Computed values

Ba3Mg2In7 in R-3m
functional: r2SCAN+SOC
remark: doubtful: it includes the strain energy of another functional's geometry
formation energy: -0.48 eV atom⁻¹

ZrB₁₂ in Fm-3m
functional: optB88-vdW
remark: doubtful: it includes the strain energy of another functional's geometry
formation energy: -0.24 eV atom⁻¹

filled β-Mn-type Mo₃Pt₂N
functional: r²SCAN
formation energy: -0.41 eV atom⁻¹

Ca2LaYAl4Si4 in C2/m
functional: GGA-PBEsol
formation energy: -0.50 eV atom⁻¹

Sr₂ZnAl₃ in Cm
functional: OFR2
remark: doubtful: it includes the strain energy of another functional's geometry
formation energy: -0.30 eV atom⁻¹

SnSe5 in C2/m
functional: r2SCAN+D3(BJ)
formation energy: -0.11 eV atom⁻¹

OsTlOCl₄ in C2/m
functional: LDA
formation energy: -1.07 eV atom⁻¹

HfAgAu₃ in Amm2
functional: r2SCAN+SOC
remark: doubtful: it includes the strain energy of another functional's geometry
formation energy: -0.30 eV atom⁻¹